Simulation summary

baddeleyite (ZrO₂), Ca dopant on a Zr site, charge -1, spin 1/2, about C1 symmetry, nucleus: Zr with 7 O at 2.05 to 2.24 Å, 2.22 Å from the atom with the most spin / r²SCAN on HSE06 geometries (remark: this charge is never the stable one) / e²qQ/h (⁹¹Zr): -28.0 MHz / spin-up minus spin-down electron count in the atom's Voronoi cell: -0.014 electrons
HfZrO4 (space group Pc), F on O's site next to La on Hf's site, polar orthorhombic phase, Hf and Zr in alternate (001) planes, charge +1, spin 1/2, on the O site with 1 Hf and 2 Zr at a mean 2.11 Å, about C1 symmetry, nucleus: Zr with 7 O at 2.02 to 2.29 Å, 4.02 Å from the atom with the most spin / PBEsol on HSE06 geometries (remark: a lower, rearranged state exists) / e²qQ/h (⁹¹Zr): 23.3 MHz / spin-up minus spin-down electron count in the atom's Voronoi cell: 0.009 electrons